uncovered (111) face of copper, surface Cu atom (bonded to 9 Cu, and to C of the adsorbate; 0.1 Å above the adsorbate-free surface's top heavy atom; one of 3 alike) beside the adsorbed product of the step Me* → CH2* + H* (earlier: Me is adsorbed alone), at a coverage of 1.14/nm² by PBEsol ΔSCF on r²SCAN+rVV10 geometries (remark: the product may have lower forms) → core-level Cu 2p3/2 binding energy (from the Fermi level, calibrated to one measured line) 932.74 eV, core-level Cu 2p3/2 binding-energy shift (relative to the substrate's own line) -0.07 eV